Computed values

HfTiTa₂Si₈ (No. 3) (+6.75% shear strain between [001] and [010]) was studied in DFT-r2SCAN, where its density of states within about 0.4 eV of the Fermi level equals 0.254 states/eV per atom, its energy relative to the unstrained cell equals 21.71 meV/atom and its shear stress equals 7.026 GPa.